Computed values

formula & symmetry & functional & remark & E_form [eV per atom] \\
\hline
monoclinic VNbSe5 & C2 & hybrid DFT (HSE06) & - & -0.50 \\
tetragonal MgLiKS2 & I-4m2 & LAK & - & -1.59 \\
cubic GaPtSi & F-43m & r2SCAN+rVV10 & - & -0.53 \\
Cd6Zn2Se5Te3 & P3m1 & DFT (r2SCAN) & - & -0.67 \\
W2TiSe4Te2 & P3m1 & r2SCAN+rVV10 & - & -0.56 \\
orthorhombic MgCa4Te4S & Immm & DFT (r2SCAN) & - & -1.80 \\
rhombohedral LaScO3 (lanthanum scandate) & R-3 & rVV10 & doubtful: it includes the strain energy of another functional's geometry & -3.64 \\
triclinic Lu3YS8 & P1 & vdW-DF2 & - & -1.90 \\
Hf3TaN4 & P-6m2 & hybrid DFT (HSE06) & - & -1.58 \\
Ag4SeS3 & Pm & r2SCAN-L & - & -0.06 \\
tetragonal ZnAgSc2 & P4/mmm & SCAN & doubtful: it includes the strain energy of another functional's geometry & -0.44 \\
monoclinic Zn3AuCa2 & Cm & BEEF-vdW & doubtful: it includes the strain energy of another functional's geometry & -0.43 \\
TiSi4C5 & P3m1 & hybrid DFT (HSE06) & doubtful: it includes the strain energy of another functional's geometry & -0.24 \\
trigonal Ta2HfC3 & P-3m1 & LAK & doubtful: it includes the strain energy of another functional's geometry & -0.65 \\
Ag4CaSb2 & R-3m & DFT-PBEsol & - & -0.29 \\
monoclinic Ga6Cu2ZnTi3 & C2/m & DFT (LDA) & doubtful: it includes the strain energy of another functional's geometry & -0.43 \\
tetragonal Au3Zr2Cd & P4/mmm & PET-OMAD-S (machine-learned potential) & - & -0.47 \\
tetragonal PdTa2Sb3 & P-4m2 & DFT-PBEsol & - & -0.16 \\
hexagonal TiGe & P6_3/mmc & DFT (r2SCAN) & - & -0.55 \\
Rb2LiIrI2Br4 & C2/m & DFT (r2SCAN) & - & -1.35 \\
tetragonal CoSc4 & I4/m & r2SCAN+rVV10 & doubtful: it includes the strain energy of another functional's geometry & -0.09 \\
tetragonal In3AuTi4 & P4/mmm & DFT-PBEsol & - & -0.27 \\
tetragonal GaScLi2Se4 & I-4 & DFT-PBEsol & - & -1.12 \\
orthorhombic SnBi2O5 & Cmc2_1 & DFT (r2SCAN) & - & -1.41 \\